Task: estimate the r²SCAN result for Ag<sub>8</sub>Cu<sub>8</sub>Hg<sub>7</sub>NiGe<sub>8</sub>S<sub>32</sub> in C2, No. 5.
Answer: bulk modulus 69 GPa